Calculations on Zr2PdMn3Al2 in P3m1 with DFT (r2SCAN) (remark: doubtful) yield a volume of 17.4 Å³/atom.

With DFT (LDA), we obtain for NpAsTe in P4/nmm, #129 a volume of 23.2 Å³/atom.

Calculations on InGa4P2As3 in Imm2, #44 (-2% uniaxial deformation along [010]) with hybrid DFT (HSE06) yield a volume of 22.5 Å³/atom.

Calculations on BaTiAs2O8 in P-3, #147 with DFT (r2SCAN) yield a volume of 14.4 Å³/atom.

With HISS, we obtain for Ca3MgSi6 in Pm, #6 a volume of 24.4 Å³/atom.

With DFT-PBEsol, we obtain for HfSiGe2O8 in P-1 (P-1 order with 50% unlike pairs) a volume of 9.8 Å³/atom.

Calculations on Ti5Fe in C2/m, #12 with SevenNet-l3i5 (machine-learned potential) yield a volume of 15.8 Å³/atom.

Calculations on TaMo7 in P4/mmm, #123 (-1.6% uniaxial deformation along [110]) with DFT-PBEsol yield a volume of 15.4 Å³/atom.